GaIn6Mg2 in C2/m, #12 / r2SCAN / interband contribution to ε2 at 0.5 eV 223 / interband contribution to ε2 at 0.75 eV 138 / interband contribution to ε2 at 1 eV 92 / interband contribution to ε2 at 1.25 eV 63 / interband contribution to ε2 at 1.5 eV 39 / interband contribution to ε2 at 2 eV 16
Ba3Bi2 in R-3c, #167 / r2SCAN+rVV10 / electron effective mass 0.21 m0
CKLiMnO7P in P21, #4 / r2SCAN+U shifted to the HSE06 gap / refractive index n at 25° from [100] (λ = 589 nm) 1.58 / refractive index at 589 nm for light polarized along b 1.69 / refractive index at 24° from [001] at a wavelength of 589 nm 1.72
BCa2Ge2Ir2 in C2/m, #12 / r2SCAN / n(B 2p) per atom summed over filled states 2.6 / DOS-weighted average of E − EF over occupied B 2p states -3.81 eV
La3Mg7Ge4 in C2/m / r2SCAN / mean atomic volume 23.3 Å^3/atom
NPdTa3 in Cmcm, #63 / r2SCAN / interband contribution to ε2 at 3 eV 15 / interband contribution to ε2 at 5 eV 10
C16H16Cl2GaNO3 in P-1, #2 / r2SCAN+rVV10 / principal component of the electric field gradient at the nitrogen site -3.79 ×10²¹ V/m² / EFG asymmetry parameter η at the N site 0.95 / magnitude of CQ(N) 1.87 MHz / highest NQR transition frequency for N 1.85 MHz / principal component of the electric field gradient at the gallium site -14.2 ×10²¹ V/m² / EFG asymmetry parameter η at the Ga site 0.06
Ag2InAl in P4/mmm / r2SCAN / n(Al 3p) per atom summed over filled states 2.5 / DOS-weighted average of E − EF over occupied Al 3p states -3.95 eV
VCo6Ga in P4/mmm / r2SCAN / reflectance at a wavelength of 450 nm 58 % / reflectance at a wavelength of 550 nm 65 % / reflectance at a wavelength of 633 nm 66 % / reflectance at a wavelength of 650 nm 65 %
Br4C6NaO2 in P21/c, #14 / r2SCAN+rVV10 / magnetic moment per atom 0.00 μ_B/atom
GaMgSn4 in P21/c, #14 / r2SCAN / formation enthalpy 0.14 eV/atom
Al2Ca5Sb6 in Pbam, #55 / r2SCAN+rVV10 / n(Al 3p) per atom summed over filled states 2.1 / n(Sb 5s) per atom summed over filled states 1.7 / centre of gravity of the occupied Sb 5s states with respect to the top of the valence band -9.18 eV / n(Sb 5p) per atom summed over filled states 4.3 / centre of gravity of the occupied Sb 5p states with respect to the top of the valence band -2.25 eV